First-principles data

## YAgTe₂ (C2/m, No. 12)
PET-OMAD-S (machine-learned potential) results
remark: without LO-TO splitting
highest phonon wavenumber at q = 0 (without LO–TO splitting): 173 cm-1

## Co₈Al (I4/mmm, No. 139)
PET-OMat-S (machine-learned potential) results
remark: without LO-TO splitting
highest phonon wavenumber at q = 0 (without LO–TO splitting): 313 cm-1